Crystal  System  Theory  Remark  Result
α-cristobalite SiO2(101) with 4.9 ≡Si-OH per nm² (one OH per surface Si bearing it)  etch step (*NH)2(*O)SiF + HF(g) + H2O(g) → (*NH)(*O)SiF2···*NH2 + H2O(g) (HF adding across the Si-N back bond, with H2O as the proton's relay; NH in place of two of the site's O neighbours), lateral cell area of 1.63 nm²  rev-vdW-DF2//r2SCAN+rVV10  not checked against measurements  co-adsorption energy of both molecules before reaction (negative if bound) -1.20 eV; reaction energy (from the separated reactants to the separated products) -0.34 eV; reaction energy (from the separated reactants to the separated products, at the best site found) -0.41 eV; reaction energy (from the separated reactants to the adsorbed products, before desorption) -0.87 eV
Si(111):H (1 H per top Si)  etch step (*Si)GeHCl2 + HF(g) + H2O(g) → *SiH + GeHCl2F(g) + H2O(g) (HF breaking the last Ge-Si back bond, with H2O as the proton's relay), periodic slab with a lateral area of 1.15 nm²  r2SCAN+rVV10  not checked against measurements  co-adsorption energy of both molecules before reaction (negative if bound) -0.88 eV; reaction energy (from the separated reactants to the separated products) 0.04 eV; reaction energy (from the separated reactants to the adsorbed products, before desorption) -0.46 eV; desorption energy of both gaseous products 0.50 eV